DFT results

SrCa2LaIn4 (#166) was studied in r²SCAN, where its Sr 4d partial density of states at the Fermi level per eV per Sr atom equals 0.28, its Ca 3d partial density of states at the Fermi level per eV per Ca atom equals 0.45, its La 5d partial density of states at the Fermi level per eV per La atom equals 0.74, its La 4f partial density of states at the Fermi level per eV per La atom equals 0.15, its In 5s partial density of states at the Fermi level per eV per In atom equals 0.041 and its In 5p partial density of states at the Fermi level per eV per In atom equals 0.54. Ti4Nb3Al9 (P4/mmm) was studied in r²SCAN, where its imaginary dielectric function ε_2 (interband only) at 0.5 eV equals 100, its imaginary dielectric function ε_2 (interband only) at 0.75 eV equals 64, its imaginary dielectric function ε_2 (interband only) at 1 eV equals 40, its imaginary dielectric function ε_2 (interband only) at 1.25 eV equals 27, its imaginary dielectric function ε_2 (interband only) at 1.5 eV equals 25 and its imaginary dielectric function ε_2 (interband only) at 2 eV equals 19.